| formula | space group | case | functional | nearest-neighbour F–Bi distance, charge state +1 [Å] | magnitude of the F displacement from its lattice site for defect charge +1 [Å] | nearest-neighbour F–Sb distance, charge state -1 [Å] | magnitude of the F displacement from its lattice site for defect charge -1 [Å] |
|---|---|---|---|---|---|---|---|
| BiSbTe3 | P2/m, monoclinic | F on the Te site (F_Te), an ordered alloy, on the 1e site with 2 Sb + 4 Bi neighbours at a mean 3.23 Å | DD-RSH-CAM | 2.41 | 1.13 | 2.48 | 1.36 |